When an unsupported 6-cation-layer ZrO₂ (100) slab cleaved from the centrosymmetric orthorhombic Pbcn phase (indexed on a 5.0 × 5.6 × 5.2 Å cell, at -1.5% biaxial strain, bare) is calculated with one-shot HSE06 on r2SCAN+rVV10 orbitals and geometries (remark: not checked against measurements; the Pbcn crystal isn't quite a minimum; the film left that phase as it relaxed, and what it became depends on the search), the excess energy per surface area (mean of both faces, relative to the equally strained crystal) is 1.278 J/m² and the energy relative to the bulk monoclinic (P21/c) phase without strain is 507.5 meV per cation. When the aqueous cleavage of the Si-O bond of Si(OH)3-OSiH3 (a cluster model of SiO2) by water (helped by NH4⁺) (3 further explicit waters, etchant at 1 mol/L, associative path) is calculated with ωB97M-V/C-PCM//B3LYP-D4 (remark: this method missed its lab check), the Gibbs energy barrier at 25 °C (largest rise from the reactants or any minimum reached first) is 97.0 kJ/mol and the log10 of the Eyring rate per bond in s⁻¹ (25 °C, 1 mol/L of etchant) is -4.2. When an unsupported 6-cation-layer slab model of the brookite TiO₂ (100) surface (indexed on a 9.2 × 5.4 × 5.1 Å cell, with 3 HF taken up on each face per 28 Å² cell) is calculated with HSE06 on r2SCAN+rVV10 geometries (remark: not checked against measurements; some molecules are loosely bound and turn easily; sensitive to the arrangement of H; the k-mesh can miss a band edge), the ionisation energy (mean of both faces) is 8.95 eV, the electron affinity (mean of both faces) is 4.86 eV and the calculated band gap (counting any surface states) is 4.09 eV. We ran r²SCAN on a Zn atom (bonded to 4 O; 2.48 Å from the defect) at interstitial H (charge -1; as a hydroxyl; nearest metals Zn at 2.3 Å, Zn at 2.5 Å, In at 2.6 Å, In at 2.6 Å and In at 2.9 Å) in amorphous In-Ga-Zn oxide (In:Ga:Zn = 3:1:2) (remark: not checked against measurements; a learned potential made the glass; it may ionize in a larger cell; metals trap two of the electrons, and in HSE06 such forms are almost never as stable as charge +1; without the cell's charged background, about 0.2 eV higher per unit of positive charge; with the core hole its sign may differ) and found that its initial-state Zn 1s binding-energy shift (relative to its element's mean in the defect-free film) is -0.03 eV and its initial-state Zn 1s binding-energy shift (relative to the same atom without the defect) is 0.30 eV. When an As atom occupying an Al lattice site (As_Al) in normal spinel magnesium aluminate is calculated with r2SCAN with HSE06 band edges (remark: such peaks were too low in GaN), the emission peak if radiative (hole capture at charge +1) is 1.93 eV. When palladium silicide (P6̄2m) (0.2 at.% excess Si) is calculated with PBEsol + transition-state theory with r2SCAN vibrations (remark: the same calculation in r2SCAN missed its lab check on diffusion in compounds; the crystal distorts easily, so it may depend on the cell; a lower path may exist), the Arrhenius activation energy at 300 °C of the net-transport (not tracer) diffusivity of Pd (along c) is 1.63 eV. We ran r²SCAN on an In atom (bonded to 5 O; 3.38 Å from the defect) at an O vacancy (charge +2; the missing O was bonded to 3 In and 1 Zn; nearest metals Zn at 1.9 Å, In at 2.1 Å, In at 2.4 Å, In at 2.9 Å and In at 3.3 Å) in amorphous ternary oxide containing indium and zinc in a mole ratio of 2 to 1 (remark: not checked against measurements; a learned potential made the glass; includes a lasting rearrangement of the glass; without the cell's charged background, about 0.2 eV higher per unit of positive charge; with the core hole its sign may differ) and found that its initial-state In 1s binding-energy shift (relative to its element's mean in the defect-free film) is 0.16 eV and its initial-state In 1s binding-energy shift (relative to the same atom without the defect) is 0.27 eV. We ran r²SCAN on the Si–F complex (Si_Hf–Fᵢ) in monoclinic hafnia (P2₁/c) (charge -1, C1 symmetry, local vibrational mode: the 2nd highest of 4, mainly a stretch of O-Si) and found that its share of the mode's kinetic energy (on an O 1.60 Å from the defect's Si, the higher in share of 2 such) is 0.42, its share of the mode's kinetic energy (on the defect's Si) is 0.37, its share of the mode's kinetic energy (on an O 1.60 Å from the defect's Si, the lower in share of 2 such) is 0.14 and its share of the mode's kinetic energy (on the defect's F) is 0.03. We ran ωB97M-V//ωB97X-D3(BJ) on the gas-phase dissociative ionization e⁻ + PCl2(NHMe) → PCl2⁺ + NHMe + 2 e⁻ (remark: not checked against measurements) and found that its thermochemical threshold energy at 0 K is 11.85 eV. When a surface Cu atom (bonded to H and 9 Cu; level with the adsorbate-free surface's top heavy atom; one of 3 alike) beside reacted GeH4 (split into GeH3 (on Cu) and H (on Cu)) on clean Cu(111) (coverage 1.14 per nm²) is calculated with r2SCAN on r2SCAN+rVV10 geometries (remark: other products may be lower), the Bader charge of Cu (ground state) is 0.08 e and the Bader charge of Cu (with the core hole, counting its charge) is 0.57 e. When the reaction Si-H* + GaEt3 → Si-GaEt2* + C2H6 (ligand exchange on a hydrogen-ended surface) on H-terminated Si(100)-(2×1) with one H per dimer atom (1.18 nm² cell) is calculated with r2SCAN+rVV10 (remark: its k-points omit Γ, so the gap may be too wide), the lowest unoccupied level of the slab (after the step, with any gaseous product gone, relative to vacuum) is -3.26 eV. When dichlorobis(cyclopentadienyl)hafnium adsorbed on a full inhibitor layer of acetylacetone (enol) (bound by Hacac → C5H7O2* + ½ H2; 2.7 per nm²), less one molecule per cell, on clean W(110) (1.48 nm² cell, gas at 10 Pa) is calculated with transition-state theory on r2SCAN+rVV10 (remark: not checked against measurements; with estimated vibrations), the log10 of the equilibrium fractional coverage by the intact molecule, ignoring reactions (250 °C) is 0.0. We ran RPBE on a Sn atom occupying an Al lattice site (Sn_Al) in ruthenium aluminide (Pm3̄m) (remark: not checked against measurements) and found that its formation energy relative to that of Sn's most stable site (extreme Ru-rich limit, where a native defect costs no energy) is 0.00 eV, its formation energy relative to that of Sn's most stable site (extreme Al-rich limit, where a native defect costs no energy) is 0.22 eV and its formation energy relative to that of Sn's most stable site (chemical potentials midway between their two extremes) is 0.00 eV. When the open step along [1-100] on the (0001) surface of Ru (P63/mmc) (unreconstructed, one layer high, from the vicinal (1 1 -2 11) surface with terraces 7.4 Å wide, mean of two alternating steps, mean over the Ru atoms with 6 neighbours within 3.15 Å) is calculated with PBEsol, the outward displacement from the bulk site (normal to the vicinal surface) is -0.17 Å, the mean change in its bond lengths from the bulk is -3.2 % and the centre of its occupied d states (relative to the Fermi level) is -2.45 eV. We ran transition-state theory on RPBE//r2SCAN+rVV10 on the reaction O-SiMe3* + H2O2 → O-SiMe2(OMe)* + H2O (oxidant's insertion; following O-H* + SiMe3(NMe2) → O-SiMe3* + HNMe2; the grafted Si is bonded to one O of the surface) on α-cristobalite SiO2(101) with 4.9 single silanols per nm² (1.63 nm² cell) (remark: not checked against measurements) and found that its log10 of the rate constant of crossing the barrier in s⁻¹ (from the adsorbed state, 300 °C) is -1.2 and its log10 of the rate constant of crossing the barrier in s⁻¹ (from the adsorbed state, 400 °C) is 0.7. We ran PBE0-D3(BJ)/SMD//B3LYP-D4 on the aqueous cleavage of the Ge-O bond of Ge(OH)3-OGeH3 (a cluster model of GeO2) by acid hydrolysis with H3O⁺ (3 further explicit waters, etchant at 1 mol/L, associative path) (remark: this method missed its lab check; probably too high, as the hydronium must stay beside the bond) and found that its Gibbs energy of the reactant complex relative to the separated reactants (25 °C) is 26.1 kJ/mol, its Gibbs energy of the first transition state relative to the separated reactants (Ge-O forms and H transfer, 25 °C) is 39.6 kJ/mol, its Gibbs energy of the intermediate relative to the separated reactants (adduct, 25 °C) is 38.6 kJ/mol, its Gibbs energy of the second transition state relative to the separated reactants (Ge-O breaks and 2 H transfers, 25 °C) is 52.5 kJ/mol and its Gibbs energy of the product complex relative to the separated reactants (25 °C) is 26.8 kJ/mol. We ran LC-ωPBE-D3(BJ)/SMD//B3LYP-D4 on the breaking of the Si–N bond by two molecules of aqueous HF in a Si(NH₂)₃-NH₂ cluster representing silicon nitride (3 further explicit waters, etchant at 1 mol/L, its parts already together, an alternative to the lowest path found, associative path) (remark: this method missed its lab check; ωB97M-V's Si-N barriers are far below those from measured etch rates) and found that its Gibbs energy barrier at 25 °C (largest rise from the reactants or any minimum reached first) is 46.6 kJ/mol. We ran TASK on V_O defect in the interface region of a-Al₂O₃ on a-InGaZnO₄ (1.2 Å into the amorphous Al2O3 from interface 1) (remark: one site in one model; includes a wider rearrangement of the stack; a lower structure may be missing; the same calculation in HSE06 missed its lab check) and found that its transition level above valence band of amorphous InGaZnO4 (+2/0) is 2.36 eV. We ran HSE06 on a single N-for-O substitution in amorphous-phase InGaZnO₄ (at an O site originally bonded to Ga at 1.81 Å, Zn at 2.00 Å, In at 2.10 Å) (remark: a learned potential made the glass; not checked against measurements, and a related check on crystals missed; the RPA puts such levels lower in energy; one site in one model) and found that its transition level below conduction band (+1/-1) is 0.71 eV. When gaseous SnMe3(NCO) is calculated with PBE0-D3(BJ), the Sn-C distance (centre to ligand) is 2.136 Å, the Sn-N distance (centre to ligand) is 2.049 Å, the intrinsic atomic orbital charge on the central Sn is 1.34 e and the Bader charge on the central Sn is 1.78 e. We ran LDA on tetragonal ZrO₂:Ge (P42/nmc, Ge at 6.25% of cations) (clamped to the polar phase's (001) plane at +1% biaxial strain, in its own lowest orientation, one quasi-random Zr30Ge2O64 cell) (remark: not checked against measurements; the tetragonal cell is distorted, and is tetragonal only on average) and found that its mean optical permittivity is 5.39. We ran r2SCAN+rVV10 on a surface O atom (bonded to H and 2 Al, and to Al of the adsorbate; level with the adsorbate-free surface's top heavy atom; one of 2 alike) beside the adsorbed product of the step O-AlCl2* + H2O → O-AlCl(OH)* + HCl (earlier: AlCl3 monomer binds at O-H and loses Cl as HCl) on hydroxyl-terminated α-Al₂O₃(0001) at a bridging OH coverage of 15.3 nm⁻² (coverage 0.73 per nm²) (remark: the product may have lower forms) and found that its bond length O-H is 0.97 Å, its shortest bond length O-Al is 1.90 Å, its longest bond length O-Al is 2.00 Å and its bond length O-Al (to the adsorbate) is 1.99 Å. When the intermediate that forms as HF cleaves the Zr–O bond of an aqueous Zr(OH)₃-OZr(OH)₃ cluster representing ZrO₂ (3 further explicit waters, etchant at 1 mol/L, a path on which the metal first binds the new group; at this point: with the bond whole and a new group other than water on the metal) is calculated with B3LYP-D4/C-PCM, the Zr-O distance (bond to the leaving group) is 2.159 Å, the Zr-F distance (new bond) is 2.009 Å and the angle between the new bond and the bond to the leaving group is 159 degrees. We ran PBE0-D3(BJ) on the gas-phase reaction CH4 → CH3 + H and found that its bond dissociation enthalpy at 298 K is 426.1 kJ/mol and its reaction entropy at 298 K and 1 bar is 123 J/(mol K).